Simulation summary

Task: estimate the DFT-PBEsol result for GB diffusion of Zn in bcc Mo (along the Σ5(310)[001] STGB) (remark: the same calculation in r2SCAN missed its lab check).
Answer: ΔE_seg (reference: most stable solute site in bulk Mo, negative = segregation favored) -0.30 eV